a single Au adatom at a triangular-microfacet step edge (B step) on the (111) face of Pd was studied in GGA-PBEsol (remark: the same calculation in r2SCAN+rVV10 missed its lab check on barriers; the program warned about an electronic state), where its hopping barrier on the upper terrace equals 0.121 eV, its hopping barrier along the step's foot equals 0.517 eV, its barrier for descending the step by a hop, from its upper edge equals 0.523 eV, its Ehrlich-Schwoebel barrier by a hop (descent saddle less terrace saddle) equals 0.359 eV, its barrier for descending the step by exchange, from its upper edge equals 0.432 eV and its Ehrlich-Schwoebel barrier by exchange (descent saddle less terrace saddle) equals 0.268 eV. a single Au adatom at a triangular-microfacet step edge (B step) on the (0001) face of Co was studied in RPBE (remark: the same calculation in r2SCAN+rVV10 missed its lab check on barriers), where its hopping barrier on the upper terrace equals 0.060 eV, its hopping barrier along the step's foot equals 0.352 eV, its barrier for descending the step by a hop, from its upper edge equals 0.280 eV, its Ehrlich-Schwoebel barrier by a hop (descent saddle less terrace saddle) equals 0.135 eV and its Ehrlich-Schwoebel barrier by exchange (descent saddle less terrace saddle) equals 0.345 eV. a single Re adatom at a B step (with a triangular microfacet) of Re(0001) was studied in RPBE (remark: the same calculation in r2SCAN+rVV10 missed its lab check on barriers), where its hopping barrier on the upper terrace equals 0.500 eV, its hopping barrier along the step's foot equals 0.536 eV, its barrier for descending the step by a hop, from its upper edge equals 1.234 eV, its Ehrlich-Schwoebel barrier by a hop (descent saddle less terrace saddle) equals 0.771 eV, its barrier for descending the step by exchange, from its upper edge equals 0.765 eV and its Ehrlich-Schwoebel barrier by exchange (descent saddle less terrace saddle) equals 0.302 eV. Within RPBE, a single Zr adatom at a B step (with a triangular microfacet) of Hf(0001) (remark: the same calculation in r2SCAN+rVV10 missed its lab check on barriers) is found to have a hopping barrier on the upper terrace of 0.048 eV, a hopping barrier along the step's foot of 0.089 eV, a Ehrlich-Schwoebel barrier by a hop (descent saddle less terrace saddle) of 1.361 eV and a Ehrlich-Schwoebel barrier by exchange (descent saddle less terrace saddle) of 0.110 eV. a single Pt adatom at an A step (with a square microfacet) of Cu(111) was studied in RPBE (remark: the same calculation in r2SCAN+rVV10 missed its lab check on barriers; the adatom is metastable, as it's lower once it enters or rearranges the surface), where its hopping barrier on the upper terrace equals 0.077 eV, its hopping barrier along the step's foot equals 0.472 eV, its barrier for descending the step by a hop, from its upper edge equals 0.908 eV, its Ehrlich-Schwoebel barrier by a hop (descent saddle less terrace saddle) equals 0.691 eV, its barrier for descending the step by exchange, from its upper edge equals 0.132 eV and its Ehrlich-Schwoebel barrier by exchange (descent saddle less terrace saddle) equals -0.085 eV. Within RPBE, a single Co atom adsorbed at a close-packed step of Ir(100) (remark: the same calculation in r2SCAN+rVV10 missed its lab check on barriers) is found to have a hopping barrier on the upper terrace of 0.854 eV, a hopping barrier along the step's foot of 0.767 eV, a barrier for descending the step by a hop, from its upper edge of 1.029 eV, a Ehrlich-Schwoebel barrier by a hop (descent saddle less terrace saddle) of 0.237 eV, a barrier for descending the step by exchange, from its upper edge of 1.418 eV and a Ehrlich-Schwoebel barrier by exchange (descent saddle less terrace saddle) of 0.626 eV. Within RPBE, a single Zn adatom at a B step (with a triangular microfacet) of Ti(0001) (remark: the same calculation in r2SCAN+rVV10 missed its lab check on barriers) is found to have a hopping barrier on the upper terrace of 0.099 eV, a hopping barrier along the step's foot of 0.298 eV, a barrier for descending the step by a hop, from its upper edge of 0.566 eV, a Ehrlich-Schwoebel barrier by a hop (descent saddle less terrace saddle) of 0.412 eV, a barrier for descending the step by exchange, from its upper edge of 0.445 eV and a Ehrlich-Schwoebel barrier by exchange (descent saddle less terrace saddle) of 0.291 eV. Within RPBE, an isolated Nb adatom at the A step of stepped Ru(0001) (square microfacet) (remark: the same calculation in r2SCAN+rVV10 missed its lab check on barriers) is found to have a hopping barrier on the upper terrace of 0.444 eV, a hopping barrier along the step's foot of 0.835 eV, a barrier for descending the step by a hop, from its upper edge of 0.849 eV, a Ehrlich-Schwoebel barrier by a hop (descent saddle less terrace saddle) of 0.751 eV, a barrier for descending the step by exchange, from its upper edge of 0.289 eV and a Ehrlich-Schwoebel barrier by exchange (descent saddle less terrace saddle) of 0.190 eV.